{"formula": "monoclinic HfO2", "sg": "P21/c", "case": "Pd on Hf's site, charge -1, spin 1/2, about C1 symmetry", "xc": "PBEsol on HSE06 geometries", "net spin on all the Hf atoms [electrons]": 0.04, "net spin on all the O atoms [electrons]": 0.38, "net spin on all the Pd atoms [electrons]": 0.58}